Calculated properties

We ran MACE-MPA-0 (machine-learned potential) on Ba2MgSeO6 (space group Fm-3m) (-1.2% biaxial strain in the (001) plane) and found that its cell volume per atom is 13.0 A^3/atom.
We ran GGA-PBEsol on NiPtCu3 (space group Imm2, no. 44) and found that its cell volume per atom is 12.0 A^3/atom.
When Mg2CdY3Cu3 (space group Amm2) is calculated with GGA-PBEsol, the cell volume per atom is 20.4 A^3/atom.
We ran GGA-PBEsol on MgZrPdCd (space group F-43m, no. 216) (remark: without LO-TO splitting) and found that its ω_max(Γ) is 244 cm^-1.
When Au3Ag4Co2In3 (space group P3m1) is calculated with HSE, the mean density of states in a window of roughly ±0.4 eV centred on E_F is 0.269 states/eV per atom, the DOS spin polarization near E_F is -17.72 % and the largest on-site spin moment is 1.979 μB.
When RbCoO6Cl (space group P312) is calculated with MACE-MPA-0 (machine-learned potential), the c44 is 10.61 GPa, the Poisson's ratio (Hill) is 0.314, the longitudinal wave speed c_L in a polycrystal is 5.030 km/s, the S-wave velocity of the polycrystalline material is 2.617 km/s and the Debye temperature Θ_D from the average sound velocity is 362.1 K.
When SrLiSb (space group P6_3/mmc, no. 194) is calculated with GGA-PBEsol (remark: without LO-TO splitting), the ω_max(Γ) is 372 cm^-1.
When TcCuF6 (space group R-3) (on the lattice of TcAgF6) is calculated with r²SCAN, the average nearest-neighbor distance is 1.944 Å and the average Cu-site bond length (6 nearest neighbors) is 2.121 Å.